crystal  case  functional  remark  solute-to-nearest-Si distance for the O solute [Å]  solute-to-nearest-Ti distance for the O solute [Å]  solute-to-nearest-N distance for the O solute [Å]  Bader charge of the oxygen solute [e]  V_Voronoi of the O solute [Å3]
C54 TiSi2(001)/N-terminated TiN(111) coincidence interface containing interstitial O  energetically preferred site, 1.38 nm² of interface per solute atom, supercell of 7:19 surface unit cells, rotated 4.2°, strain on TiN -3.1% and -3.6%, cell setting with a shortest and c longest  DFT (r2SCAN)  an idealized interface, with no sites tried inside the TiN  1.73  2.17  2.33  -1.67  11.1